Computed values

formula  space group  system  experiment  functional  remark  electron affinity (EA) [eV]
monoclinic InGaO<sub>3</sub>(1 0 0) surface  C2/m  thickness t = 12.7 Å  -  PBEsol  -  4.9
ordered Hf<sub>0.5</sub>Zr<sub>0.5</sub>O<sub>2</sub>(1 1 0) surface  I4<sub>1</sub>/a  thickness t = 3.6 Å  -  PBE  -  2.4
TaReS<sub>4</sub>  Pm  ultrathin sheet, 2 layers thick  -  LDA  doubtful  4.5
PbF2  Fm-3m  (111) surface, 6.9 Å film  -  HSE06@PBE  -  2.0
wurtzite InP(10-10) surface  P6<sub>3</sub>mc  thickness t = 7.2 Å  InP (F-43m): electron affinity 4.4 eV (approximate value)  PBE+D3  -  4.0
ordered Na<sub>0.5</sub>Li<sub>0.5</sub>SbSe<sub>2</sub>(0 1 0) surface  Cm  thickness t = 14.3 Å  -  PBEsol  -  4.5
wurtzite CdTe  P63mc  (10-10) surface, 4.0 Å film  CdTe (zinc blende, F-43m): electron affinity 4.28 eV (300 K)  LDA  -  3.9
In<sub>2</sub>S<sub>2</sub>Se(1 0 0) surface  C2  thickness t = 4.9 Å  -  PBE  -  5.3
cubic SrF<sub>2</sub>(3 1 1) surface  -  thickness t = 5.3 Å  -  PBE  -  1.4
NaCrSe<sub>2</sub>(11-20) surface  R-3m  thickness t = 7.3 Å  -  HSEsol  -  4.2
HfPtS<sub>4</sub>  P2/m  ultrathin sheet, number of layers: 1  -  PBE+D3(BJ)  doubtful: the cell's symmetry or starting geometry may have kept it from a lower structure  5.1
ordered Ga<sub>0.75</sub>Al<sub>0.25</sub>P<sub>0.75</sub>As<sub>0.25</sub>(0 1 0) surface  Cm  thickness t = 9.8 Å  -  PBE  -  4.3